First-principles data

Q: What does PBE give for Fe3MnGe8 (space group No. 21)?
A: The density of states within about 0.4 eV of the Fermi level is 0.510 states/eV per atom, the spin polarisation near the Fermi level is -20.89 % and the largest spin moment on one atom is 1.265 μB.

Task: estimate the PBEsol result for LiCu3O2 (space group Pn-3m).
Answer: density of states within about 0.4 eV of the Fermi level 0.769 states/eV per atom

Task: estimate the GFN1-xTB (tight binding) result for Sn2Si6C5Ge3 (space group P3m1) (+4.5% shear strain between [1-100] and [0001]).
Answer: density of states within about 0.4 eV of the Fermi level 0.134 states/eV per atom, energy relative to the unstrained cell 0.038 meV/atom and shear stress 0.222 GPa

Task: estimate the PBE+D3(BJ) result for ordered MoS0.75Te1.25 (space group No. 6) (ε_biax = -1.5% in the (001) plane).
Answer: density of states within about 0.4 eV of the Fermi level 0.386 states/eV per atom, energy relative to the unstrained cell 5.125 meV/atom and mean in-plane stress, positive in tension -2.479 GPa

Q: What does optB88-vdW give for ReMo2WSe8 (space group No. 25) (+2% biaxial strain parallel to (010), zero out-of-plane strain)?
A: The density of states within about 0.4 eV of the Fermi level is 0.272 states/eV per atom, the energy relative to the unstrained cell is 8.581 meV/atom and the mean in-plane stress, positive in tension is 2.978 GPa.

Task: estimate the r2SCAN result for CoNi2B3 (space group C2/m) (at 6 GPa).
Answer: density of states within about 0.4 eV of the Fermi level 0.333 states/eV per atom

Task: estimate the LDA result for Ti2SeTe3 (space group P-3m1).
Answer: density of states within about 0.4 eV of the Fermi level 0.700 states/eV per atom

Q: What does PBE give for Ti8CN3 (space group No. 21) (at p = 4 GPa)?
A: The density of states within about 0.4 eV of the Fermi level is 0.504 states/eV per atom.

Task: estimate the PBE result for Ta2WTi (space group No. 15).
Answer: density of states within about 0.4 eV of the Fermi level 1.252 states/eV per atom

Q: What does PBEsol give for Fe2NiB (space group I-4) (+1% biaxial strain in the (001) plane)?
A: The density of states within about 0.4 eV of the Fermi level is 0.908 states/eV per atom, the spin polarisation near the Fermi level is -23.38 %, the largest spin moment on one atom is 1.944 μB and the mean in-plane stress, positive in tension is 4.399 GPa.

Task: estimate the r2SCAN result for La3Ni2 (space group R-3).
Answer: density of states within about 0.4 eV of the Fermi level 0.999 states/eV per atom

Task: estimate the PBE result for AlZr3C2 (space group No. 194) (at the lattice parameters of Ta3AlC2).
Answer: density of states within about 0.4 eV of the Fermi level 0.391 states/eV per atom